Compound  System  Functional  Remark  Nuclear quadrupole coupling constant C_Q of ¹⁷O [MHz]
low-density a-InGaZnO$_4$ (ρ = 5.24 g/cm³)  O atom (bonded to 1 In and 2 Ga at 1.81 to 2.14 Å), defect-free, quenched sample 2  HSE06 on r2SCAN geometries  such values missed their lab check; a learned potential made the glass  5.42
amorphous 5:1:6 indium-gallium-zinc oxide  O atom (bonded to 2 In and 2 Zn at 1.92 to 2.29 Å), defect-free, quenched sample 3  LAK on r2SCAN geometries  such values missed their lab check; a learned potential made the glass  -1.49